Simulation summary

## SrTeO<sub>4</sub> [I4<sub>1</sub>/a, tetragonal], neutral H at an interstitial site, periodic cell with 24 atoms
r2SCAN results
calculated electronic gap between occupied and empty levels: 0.614 eV